Compound; Symmetry; Case; Method; Remark; Result
4H-SiC; -; aluminum atom occupying a silicon lattice site, 4H polytype, charge 0, spin 1/2, on the hexagonal site of Si, about C1 symmetry, nucleus: C with 3 Si at 1.85 to 1.86 Å and 1 Al at 2.01 Å, with the most spin; PBEsol on HSE06 geometries; "the cell is far too small for this state; sensitive to the k-mesh"; Voronoi spin population of the atom 0.069 electrons
Si-I; -; pair made of tin on a lattice site and a silicon self-interstitial, charge +1, spin 1/2, about Cs symmetry, nucleus: Si with 3 Si at 2.33 to 2.34 Å and 1 Sn at 2.53 Å, 4.7 Å from the atom with the most spin; hybrid DFT (HSE06); this charge is never the stable one; "Voronoi spin population of the atom 0.018 electrons; atomic s spin population ρs (PAW sphere) 0.004 electrons; Np↑ − Np↓ in the atom's PAW sphere 0.006 electrons"
baddeleyite-type HfO2; -; ruthenium interstitial, charge -1, spin 1/2, about C1 symmetry, nucleus: Ru with 4 O at 2.04 to 2.28 Å and 5 Hf at 2.59 to 2.76 Å, part of the defect and with the most spin; PBEsol on HSE06 geometries; this charge is never the stable one; Voronoi spin population of the atom 0.752 electrons
β-Si3N4; -; pair made of a carbon atom occupying a nitrogen lattice site and a hydrogen interstitial, charge -1, spin 1/2, on the N site with 3 Si at a mean 1.74 Å, about Cs symmetry, nucleus: Si with 4 N at 1.71 to 1.73 Å, 3.11 Å from the atom with the most spin, mean of 2 alike; r²SCAN on HSE06 geometries; this charge is never the stable one; Voronoi spin population of the atom 0.025 electrons
alpha-quartz SiO2; P3_221; pair made of an aluminum atom occupying a silicon lattice site and an arsenic atom occupying a silicon lattice site, charge +1, spin 1/2, about C1 symmetry, nucleus: Si with 4 O at 1.59 to 1.68 Å, 1.68 Å from the atom with the most spin; PBEsol on HSE06 geometries; HSE06, which gave the structure, may spread the hole too far; Voronoi spin population of the atom -0.006 electrons